DFT results

| compound | space group | functional | surface energy [J/m2] |
|---|---|---|---|
| Hf4O(110) surface | #64 | r2SCAN+rVV10 | 2.36 |